{"compound": "MgSbF5", "space_group": "P21/c", "method": "DFT (r2SCAN)", "energy above the convex hull [meV per atom]": 39, "energy of cohesion [eV per atom]": 4.26, "theoretical density [g/cm^3]": 4.17, "spin-orbit-corrected formation energy per atom [eV per atom]": -3.015}